Simulation summary

Q: What does r2SCAN+U give for the magnesium cadmium molybdenum oxide Mg8CdMo15O32 (space group Cm, monoclinic)?
A: The bulk modulus B0 is 155 GPa.

Task: estimate the r2SCAN+rVV10 result for the sodium lithium bismuth selenide NaLiBi2Se4 (space group P2/m, monoclinic).
Answer: atomic volume 25 Å³/atom

Q: What does r2SCAN meta-GGA give for Be2Ge2AsP3 (space group C2, monoclinic)?
A: The net spin moment is 0.0 μB/atom.

Q: What does r2SCAN+rVV10 give for the bismuth scandium sulfide BiScS3 (space group Fddd, orthorhombic)?
A: The G-modulus is 26 GPa and the Young's modulus E is 64 GPa.

Task: estimate the r2SCAN meta-GGA result for the (110) surface of Mn3NiGe3 (space group Pnma).
Answer: surface energy per unit area 1.1 J/m²

Task: estimate the r2SCANh result for V7SiO20 (space group P1, triclinic).
Answer: net spin moment 0.0 μB/atom

Task: estimate the BEEF-vdW, on RPBE's structures result for a (001) slab of manganese titanium nitride MnTiN2 (space group P4/nmm, tetragonal) (slab: large).
Answer: H adsorption energy (BEEF-vdW) 0.06 eV, E_ads of OH (BEEF-vdW) 0.07 eV and BEEF-vdW adsorption energy difference E_ads(H) − E_ads(OH) -0.01 eV

Q: What does HSE06 hybrid DFT give for the manganese titanium oxide Mn2TiO5 (space group Cmcm, orthorhombic)?
A: The maximum local magnetic moment is 3.26 μB, the magnetisation μ0M is 0.00 T and the FM stabilisation energy against the most favourable competing order is -42 meV per magnetic atom.